Simulation summary

Calculations on the recoil ejection of Si from the surface of clean Si$_{0.5}$Ge$_{0.5}$(100) p(2x2) slab with tilted dimers (kick 50° from the outward normal at a random open azimuth to the Si atom, which has 3 Si-Ge bonds to the surface and lies 0.88 Å below the highest atom, 1.22 nm² cell at 0 K) with r2SCAN meta-GGA (remark: not checked against measurements) yield an unrelaxed removal energy of neutral Si (all atoms fixed) of 5.94 eV.